Simulation summary

In experiments on Si (Fd-3m), the shear modulus is 66.2 GPa, the Young's modulus is 160 GPa (300 K, nominal value), the C11 is 165.7 GPa (cubic, single crystal), the C12 is 64 GPa (single crystal, 300 K), the C44 is 79.2 GPa (293 K) and the Poisson's ratio is 0.28 (298 K). Within PET-OMAD-S (machine-learned potential), Si is found to have a Voigt–Reuss–Hill shear modulus of 50.73 GPa, a VRH Young's modulus of 127.6 GPa, a C11 of 137.4 GPa, a C12 of 63.01 GPa, a C44 of 62.43 GPa and a Hill-averaged Poisson ratio of 0.258. Within DFT (PBEsol), barium copper sulfide (BaCu2S2) in I4/mmm is found to have a Voigt–Reuss–Hill shear modulus of 35.09 GPa, a VRH Young's modulus of 91.47 GPa, a C11 of 147.7 GPa, a C12 of 31.62 GPa and a C13 of 53.38 GPa. Hf2N2O in I4/mmm was studied in DFT (PBEsol), where its Voigt–Reuss–Hill shear modulus equals 43.68 GPa and its VRH Young's modulus equals 120.7 GPa. Experimentally, ZnSe (F-43m) has a shear modulus of 29.1 GPa. Experimentally, ZnSe (cubic, F-43m) has a Young's modulus of 67.2 GPa. wurtzite ZnSe in P6_3mc was studied in CHGNet 0.3.0 (machine-learned potential), where its Voigt–Reuss–Hill shear modulus equals 17.42 GPa, its VRH Young's modulus equals 46.41 GPa, its C11 equals 71.93 GPa, its C12 equals 40.15 GPa, its C13 equals 28.73 GPa and its C33 equals 76.75 GPa.